Calculated properties

According to PET-MAD-S 1.6 (machine-learned potential), orthorhombic Ag$_{5}$NaAu$_{2}$ (Cmmm) (remark: doubtful: the cell and its end members may not have kept one structure) has an alloy formation enthalpy from the I4/mmm parent compounds AuAg$_{3}$ and AuNa$_{3}$ of -15.03 meV atom⁻¹.